formula	space group	case	functional	substitution energy E_sub [eV]
GeSi7	Pmn21	Sn substituting for Ge, 1 in 4	r2SCAN	0.58